When a surface Al atom (bonded to F and 4 O, and to N of the adsorbate; 1.6 Å below the adsorbate-free surface's top heavy atom) beside intact adsorbed trisilylamine on amorphous Al2O3 with 7.2 F per nm² (coverage 0.90 per nm²) is calculated with HSE06 ΔSCF on r2SCAN+rVV10 geometries (remark: its lab check passed, but had no case like this; one small patch, and a learned potential made the glass; the surface is metastable, as it has a lower form; its calibration, in a metal, may not carry over), the binding energy Eb of the aluminum 2p3/2 level with respect to the vacuum level of the surface without adsorbates (calibrated to one measured line) is 81.74 eV. When a surface Al atom (bonded to 6 Ru and 4 Al, and to C of the adsorbate; level with the adsorbate-free surface's top heavy atom) beside reacted GaMe3 (split into CH3Ga (on Ru), CH3 (on Ru) and CH3 (on Al and Ru)) on clean RuAl(110) slab (adsorption density 1.00 nm⁻²) is calculated with PBEsol ΔSCF on r2SCAN+rVV10 geometries (remark: its lab check passed, but had no case like this; its calibration, in a metal, may not carry over; other products may be lower), the binding energy of the Al 2p3/2 photoemission line (zero at the Fermi level, calibrated using one measured line) is 72.22 eV. We ran PBEsol ΔSCF on r2SCAN+rVV10 geometries on a surface Al atom (bonded to 3 N and 2 F; 1.7 Å below the surface's top heavy atom; one of 3 alike) of AlN(0001), with three F for every four top Al atoms (remark: its lab check passed, but had no case like this; the slab has an unscreened polarization field; its calibration, in a metal, may not carry over) and found that its Al 2p3/2 binding energy (referenced to the vacuum level, calibrated to one measured line) is 81.08 eV. When a surface Al atom (bonded to 6 Ni and 2 Al, and to O of the adsorbate; 0.2 Å above the adsorbate-free surface's top heavy atom) beside intact adsorbed AlMe2(OiPr) on clean NiAl(110) slab (adsorption density 1.08 nm⁻²) is calculated with RPBE ΔSCF on r2SCAN+rVV10 geometries (remark: its lab check passed, but had no case like this; its calibration, in a metal, may not carry over), the binding energy of the Al 2p3/2 photoemission line (zero at the Fermi level, calibrated using one measured line) is 72.81 eV.